Calculated properties

ZrSi2 (Cmcm), B trapped at a vacancy of Si, the lowest of the inequivalent Si sites, B next to 2 Si by r2SCAN (remark: not checked against measurements) -> binding energy of interstitial B to the vacancy (positive if they attract, without zero-point energy) 3.02 eV, binding energy of interstitial B to the vacancy (positive if they attract, with zero-point energy) 3.03 eV
ZrN (Fm-3m), B trapped at a vacancy of Zr, B next to 3 N by RPBE on rescaled r²SCAN geometries (remark: not checked against measurements) -> binding energy of interstitial B to the vacancy (positive if they attract, without zero-point energy) 1.37 eV, binding energy of interstitial B to the vacancy (positive if they attract, with zero-point energy from r2SCAN) 1.37 eV
tantalum (Im-3m), bound vacancy–boron pair, B at a site neighboring 9 Ta by r2SCAN (remark: not checked against measurements) -> binding energy of interstitial B to the vacancy (positive if they attract, without zero-point energy) 1.16 eV, binding energy of interstitial B to the vacancy (positive if they attract, with zero-point energy) 1.24 eV